Calculated properties

| Compound | Space group | System | experiment | Theory | Result |
|---|---|---|---|---|---|
| Pt₅Ni₃ | Cmmm, #65 | spins ferromagnetic | - | PBEsol | atomic volume 13.4 Å³/atom |
| ZnRh7 | Fm-3m | - | - | HSE12 | calculated energy band gap 0.00 eV |
| Cs2CdAsH | P21/m | - | - | mBJ | calculated energy band gap 2.28 eV |
| anatase-type tin dioxide | - | - | SnO2 (P42/mnm): electron mass = 0.3 m_e (density-of-states) | PBEsol | electron effective mass m* 0.21 m_0 |